DFT results

Q: What does rev-vdW-DF2 give for the band of the antisymmetric N-C stretch of CH2 bonded to C and N (mixed with the rock of CH3 bonded to C; rock of CH2 bonded to C and N; one mode per cell) at the reacting site after the step O-H* + SiMe3(NEt2) → O-SiMe2(NEt2)* + CH4 on a-SiO2 with 4.1 surface OH sites per nm² (supercell cross-section 1.5 nm²) (remark: not checked against measurements; one small patch, and a learned potential made the glass; the product may have lower forms)?
A: The infrared intensity (per cell, field normal to the surface) is 42 km/mol.